First-principles data

reaction of BCl$_2$NH$_2$ with NH$_3$ to form BCl(NH$_2$)$_2$ and HCl in the gas phase
functional: r²SCAN-D4//ωB97X-D3(BJ)
enthalpy of reaction at 298 K: -13.4 kJ/mol